Computed values

formula & symmetry & method & remark & mixing energy relative to Ti$_{5}$In and Ti$_{5}$Cd in the Cmmm structure [meV per atom] \\
\hline
Ti10CdIn & C2/m & SCAN & doubtful: it includes the strain energy of another functional's geometry & -2.733 \\